First-principles data

compound & space group & theory & remark & formation energy [eV per atom] \\
\hline
TiGeSi & Imm2, #44 & MACE-MPA-0 (machine-learned potential) & doubtful: it relaxed to a cell whose proportions differ from the given one's by over 8% & -0.32 \\